Simulation summary

| compound | system | theory | remark | result |
|---|---|---|---|---|
| methylated a-SiO$_2$ (SiOCH model) with 2.8 Si-CH$_3$ and 1.4 OH per nm² | reaction O-H* + Ir(acac)3 → O-Ir(acac)2* + Hacac (Ir(acac)3 = tris(acetylacetonato)iridium) at a full inhibitor layer of (dimethylamino)trimethylsilane (bound by SiMe3(NMe2) + H* → SiC3H9* + C2H7N; 0.7 per nm²), 1.45 nm² cell, gas at 10 Pa | transition-state theory on optB88-vdW//r2SCAN+rVV10 | not checked against measurements; crowded by its periodic images; one patch of a glass that a learned potential made; the slab may have a lower form; with estimated vibrations | log10 of the net rate per site in s⁻¹ at 250 °C, ignoring competing reactions -18.2; log10 of the net rate per site in s⁻¹ at 350 °C, ignoring competing reactions -15.0 |
| amorphous HfO$_2$ with 6.7 OH per 100 Å² of surface | reaction O-H* + HfCl4 → O-HfCl3* + HCl at a full inhibitor layer of aniline (bound by aniline + OH* → C6H6N* + H2O; 4.2 per nm²), less one molecule per cell,, 1.19 nm² cell, gas at 10 Pa | transition-state theory on r2SCAN+rVV10 | not checked against measurements; from a constrained structure, not a true saddle; one patch of a glass that a learned potential made; the top may be a constrained point on the way into the layer; with estimated vibrations | log10 of the reactive uptake coefficient at 250 °C -1.0 |
| clean TiN(100) | reaction CCTBA → Co2(CO)6* + C6H10* (CCTBA = dicobalt hexacarbonyl tert-butylacetylene) at a full inhibitor layer of aniline (bound by aniline → C6H6N* + ½ H2; 4.5 per nm²), less one molecule per cell,, 1.78 nm² cell, gas at 10 Pa | transition-state theory on optB88-vdW//r2SCAN+rVV10 | not checked against measurements; from a constrained structure, not a true saddle; its electronic state is in doubt; the inhibitors move aside, over an unknown barrier; with estimated vibrations | log10 of the first-order rate constant for reaction of the adsorbed species, in s⁻¹, at 250 °C -38.7 |
| bare Cu(111) surface | tetrakis(dimethylamido)hafnium adsorbed on a full inhibitor layer of 1,3-diisopropylimidazol-2-ylidene (bound by IiPr → IiPr*; 1.3 per nm²), 1.48 nm² cell | rev-vdW-DF2//r2SCAN+rVV10 | not checked against measurements | molecular adsorption energy (negative if bound) -0.73 eV |
| bare W(110) surface | reaction HfCl4 → HfCl3* + Cl* at a full inhibitor layer of 1-octanethiol (bound by OctSH → C8H17S* + ½ H2; 6.1 per nm²), 1.48 nm² cell, gas at 10 Pa | transition-state theory on rev-vdW-DF2//r2SCAN+rVV10 | not checked against measurements; a higher saddle may lie on the way; an unconfirmed saddle; with estimated vibrations | Arrhenius E$_a$ of the reaction from the adsorbed state at 250 °C 3.34 eV; log10 of the first-order rate constant for reaction of the adsorbed species, in s⁻¹, at 250 °C -20.9; log10 of the rate constant of the reverse reaction in s⁻¹ at 250 °C 10.1; log10 of forward reaction events per site per second at 250 °C, disregarding the reverse reaction -31.9 |
| bare Ru(0001) | TiBr4 adsorbed on a full inhibitor layer of aniline (bound by aniline → C6H6N* + ½ H2; 1.9 per nm²), 1.57 nm² cell | optB88-vdW//r2SCAN+rVV10 | not checked against measurements | molecular adsorption energy (negative if bound) -1.42 eV |